{"formula": "Rb4K2Fe2O5", "sg": "C2/m", "xc": "r2SCAN+U", "density of states effective mass for electrons [m₀]": 0.56, "conduction band effective density of states Nc at 300 K [cm⁻³]": 1e+19, "energy of the next same-spin conduction band above the lowest conduction band [eV]": 0.95, "hole effective mass mh* [m₀]": 45, "mh* (DOS) [m₀]": 17, "Nv at 300 K [cm⁻³]": 1.7e+21}